Within HSE06, V_O + H near the interface of a-SiO2 on a-InGaZnO4 (model 2) (z = 5.7 Å into amorphous SiO2, with z = 0 at interface 2) (remark: one site in one model; shallow levels aren't counted; the passivant doesn't stay bonded at the defect; its depth differs with its charge) is found to have a stable charge state at the VBM of amorphous InGaZnO4 of 3 e and a stable charge state at the CBM of amorphous InGaZnO4 of 1 e.
Within TASK, V_O with added N near the a-Al2O3/a-InGaZnO4 interface (z = 5.1 Å into amorphous Al2O3, with z = 0 at interface 1) (remark: one site in one model; shallow levels aren't counted) is found to have a stable charge state at the VBM of amorphous InGaZnO4 of 1 e and a stable charge state at the CBM of amorphous InGaZnO4 of -1 e.